Computed values

Crystal & Space group & Functional & Volume [Å³ per atom] \\
\hline
ZrCoZn & Cmcm & LDA & 14 \\